Simulation summary

FeRuTe4 [#10] was studied in r²SCAN with spin–orbit coupling (remark: The undoped crystal's own electrons and holes change the coefficient by 10 μV/K or more up to 10¹⁹ per cm³ at 600 K and up to 10²⁰ at 900 K, and the second set's often at heavier doping and lower temperature too. Those values hang on the gap, and on giving electrons and holes the same relaxation time. r2SCAN usually makes a gap too narrow), where its ratio of electrical conductivity to relaxation time along the highest-conductivity axis at 300 K without doping equals 0.0013 ×10¹⁸ per Ω m s, its ratio of electrical conductivity to relaxation time along the highest-conductivity axis at 600 K without doping equals 0.16 ×10¹⁸ per Ω m s, its ratio of electrical conductivity to relaxation time along the highest-conductivity axis at 900 K without doping equals 1.0 ×10¹⁸ per Ω m s, its relaxation-time-normalized conductivity at 300 K (undoped, second-highest principal value) equals 0.0012 ×10¹⁸ per Ω m s, its relaxation-time-normalized conductivity at 600 K (undoped, second-highest principal value) equals 0.16 ×10¹⁸ per Ω m s and its relaxation-time-normalized conductivity at 900 K (undoped, second-highest principal value) equals 1.0 ×10¹⁸ per Ω m s.

Within r²SCAN with spin–orbit coupling, triclinic Sr$_{5}$Mo$_{2}$N$_{7}$ [P$\bar{1}$, triclinic] (remark: The undoped crystal's own electrons and holes change the coefficient by 10 μV/K or more up to 10¹⁸ per cm³ at 900 K, and the second set's often at heavier doping and lower temperature too. Those values hang on the gap, and on giving electrons and holes the same relaxation time. r2SCAN usually makes a gap too narrow. HSE06 gives these bands a gap of 2.09 eV; The holes are so heavy that they may hop rather than move in bands, which the calculation assumes) is found to have a ratio of electrical conductivity to relaxation time along the highest-conductivity axis at 900 K without doping of 0.0012 ×10¹⁸ per Ω m s, a relaxation-time-normalized conductivity at 900 K (undoped, second-highest principal value) of 0.0011 ×10¹⁸ per Ω m s and a smallest principal value of intrinsic σ/τ at 900 K of 0.00061 ×10¹⁸ per Ω m s.

Within r²SCAN with spin–orbit coupling, Sc2Se2S [C2/m] (remark: The undoped crystal's own electrons and holes change the coefficient by 10 μV/K or more up to 10¹⁸ per cm³ at 900 K, and the second set's often at heavier doping and lower temperature too. Those values hang on the gap, and on giving electrons and holes the same relaxation time. r2SCAN usually makes a gap too narrow. HSE06 gives these bands a gap of 1.41 eV) is found to have a 600 K conductivity-to-relaxation-time ratio (undoped) of 0.00097 ×10¹⁸ per Ω m s and a 900 K conductivity-to-relaxation-time ratio (undoped) of 0.034 ×10¹⁸ per Ω m s.

tetragonal YCu$_{2}$ScO$_{2}$Se$_{2}$ [P4mm, tetragonal] was studied in r²SCAN with spin–orbit coupling (remark: The undoped crystal's own electrons and holes change the coefficient by 10 μV/K or more up to 10¹⁸ per cm³ at 900 K, and the second set's often at heavier doping and lower temperature too. Those values hang on the gap, and on giving electrons and holes the same relaxation time. r2SCAN usually makes a gap too narrow. HSE06 gives these bands a gap of 2.10 eV), where its 600 K conductivity-to-relaxation-time ratio (undoped) equals 2.3e-05 ×10¹⁸ per Ω m s and its 900 K conductivity-to-relaxation-time ratio (undoped) equals 0.0032 ×10¹⁸ per Ω m s.

Within HSE06 with spin–orbit coupling, hexagonal CrN$_{2}$ [P$\bar{6}$m2, hexagonal] is found to have an undoped conductivity σ along lattice vector a divided by scattering time τ at 300 K of 0.00020 ×10¹⁸ per Ω m s, an undoped conductivity σ along lattice vector a divided by scattering time τ at 600 K of 0.053 ×10¹⁸ per Ω m s, an undoped conductivity σ along lattice vector a divided by scattering time τ at 900 K of 0.46 ×10¹⁸ per Ω m s, an intrinsic c-axis conductivity per unit relaxation time (σ$_{c}$/τ) at T = 300 K of 0.00015 ×10¹⁸ per Ω m s, an intrinsic c-axis conductivity per unit relaxation time (σ$_{c}$/τ) at T = 600 K of 0.040 ×10¹⁸ per Ω m s and an intrinsic c-axis conductivity per unit relaxation time (σ$_{c}$/τ) at T = 900 K of 0.34 ×10¹⁸ per Ω m s.

Within r²SCAN with spin–orbit coupling, tetragonal Zr$_{2}$RuPdSb$_{2}$ [I$\bar{4}$2d, tetragonal] (remark: The undoped crystal's own electrons and holes change the coefficient by 10 μV/K or more up to 10¹⁹ per cm³ at 900 K, and the second set's often at heavier doping and lower temperature too. Those values hang on the gap, and on giving electrons and holes the same relaxation time. HSE06 gives these bands a gap of 1.14 eV) is found to have an undoped conductivity σ along lattice vector a divided by scattering time τ at 600 K of 0.0012 ×10¹⁸ per Ω m s, an undoped conductivity σ along lattice vector a divided by scattering time τ at 900 K of 0.050 ×10¹⁸ per Ω m s, an intrinsic c-axis conductivity per unit relaxation time (σ$_{c}$/τ) at T = 600 K of 0.00080 ×10¹⁸ per Ω m s and an intrinsic c-axis conductivity per unit relaxation time (σ$_{c}$/τ) at T = 900 K of 0.030 ×10¹⁸ per Ω m s.

rhombohedral Hg$_{5}$Se$_{4}$S [R3m, rhombohedral] was studied in r²SCAN with spin–orbit coupling (remark: The undoped crystal's own electrons and holes change the coefficient by 10 μV/K or more up to 10¹⁹ per cm³ at 300 K, up to 10²⁰ at 600 K and up to 10²⁰ at 900 K, and the second set's often at heavier doping and lower temperature too. Those values, of which some even have their sign reversed, hang on the overlap, and on giving electrons and holes the same relaxation time. r2SCAN can close a real gap. HSE06 gives these bands no gap), where its undoped conductivity σ along lattice vector a divided by scattering time τ at 300 K equals 0.98 ×10¹⁸ per Ω m s, its undoped conductivity σ along lattice vector a divided by scattering time τ at 600 K equals 2.5 ×10¹⁸ per Ω m s, its undoped conductivity σ along lattice vector a divided by scattering time τ at 900 K equals 4.4 ×10¹⁸ per Ω m s, its intrinsic c-axis conductivity per unit relaxation time (σ$_{c}$/τ) at T = 300 K equals 0.61 ×10¹⁸ per Ω m s, its intrinsic c-axis conductivity per unit relaxation time (σ$_{c}$/τ) at T = 600 K equals 1.9 ×10¹⁸ per Ω m s and its intrinsic c-axis conductivity per unit relaxation time (σ$_{c}$/τ) at T = 900 K equals 3.4 ×10¹⁸ per Ω m s.

hexagonal Sr$_{3}$CrN$_{3}$ [P6$_{3}$/m, hexagonal] was studied in r²SCAN with spin–orbit coupling (remark: The undoped crystal's own electrons and holes change the coefficient by 10 μV/K or more up to 10²⁰ per cm³ at 300 K, up to 10²¹ at 600 K and up to 10²¹ at 900 K, and the second set's often at heavier doping and lower temperature too. Those values, of which some even have their sign reversed, hang on the overlap, and on giving electrons and holes the same relaxation time. r2SCAN can close a real gap. HSE06 gives these bands no gap), where its 300 K conductivity-to-relaxation-time ratio (undoped) equals 34 ×10¹⁸ per Ω m s, its 600 K conductivity-to-relaxation-time ratio (undoped) equals 34 ×10¹⁸ per Ω m s and its 900 K conductivity-to-relaxation-time ratio (undoped) equals 33 ×10¹⁸ per Ω m s.

orthorhombic BaAl$_{2}$Si$_{2}$ [Pnma, orthorhombic] was studied in HSE06 with spin–orbit coupling, where its 300 K conductivity-to-relaxation-time ratio (undoped) equals 13 ×10¹⁸ per Ω m s, its 600 K conductivity-to-relaxation-time ratio (undoped) equals 16 ×10¹⁸ per Ω m s and its 900 K conductivity-to-relaxation-time ratio (undoped) equals 20 ×10¹⁸ per Ω m s.

HfTe5 [Cmcm] was studied in HSE06 with spin–orbit coupling, where its undoped conductivity σ along lattice vector a divided by scattering time τ at 300 K equals 1.8 ×10¹⁸ per Ω m s, its undoped conductivity σ along lattice vector a divided by scattering time τ at 600 K equals 9.1 ×10¹⁸ per Ω m s, its undoped conductivity σ along lattice vector a divided by scattering time τ at 900 K equals 22 ×10¹⁸ per Ω m s, its b-axis electrical conductivity per relaxation time σ/τ of the undoped material at 300 K equals 0.030 ×10¹⁸ per Ω m s, its b-axis electrical conductivity per relaxation time σ/τ of the undoped material at 600 K equals 0.14 ×10¹⁸ per Ω m s and its b-axis electrical conductivity per relaxation time σ/τ of the undoped material at 900 K equals 0.35 ×10¹⁸ per Ω m s.

Within r²SCAN with spin–orbit coupling, triclinic Ru$_{3}$Al$_{2}$Si$_{3}$ [P$\bar{1}$, triclinic] (remark: The undoped crystal's own electrons and holes change the coefficient by 10 μV/K or more up to 10¹⁸ per cm³ at 300 K, up to 10¹⁹ at 600 K and up to 10²⁰ at 900 K, and the second set's often at heavier doping and lower temperature too. Those values hang on the gap, and on giving electrons and holes the same relaxation time. HSE06 gives these bands a gap of 0.60 eV) is found to have a 300 K conductivity-to-relaxation-time ratio (undoped) of 0.040 ×10¹⁸ per Ω m s, a 600 K conductivity-to-relaxation-time ratio (undoped) of 0.77 ×10¹⁸ per Ω m s and a 900 K conductivity-to-relaxation-time ratio (undoped) of 2.8 ×10¹⁸ per Ω m s.

Within r²SCAN with spin–orbit coupling, monoclinic BiScSe$_{3}$ [P2$_{1}$/m, monoclinic] (remark: The undoped crystal's own electrons and holes change the coefficient by 10 μV/K or more up to 10¹⁸ per cm³ at 600 K and up to 10¹⁹ at 900 K, and the second set's often at heavier doping and lower temperature too. Those values hang on the gap, and on giving electrons and holes the same relaxation time. r2SCAN usually makes a gap too narrow. HSE06 gives these bands a gap of 0.84 eV) is found to have a smallest principal value of intrinsic σ/τ at 300 K of 3.6e-06 ×10¹⁸ per Ω m s, a smallest principal value of intrinsic σ/τ at 600 K of 0.0048 ×10¹⁸ per Ω m s and a smallest principal value of intrinsic σ/τ at 900 K of 0.068 ×10¹⁸ per Ω m s.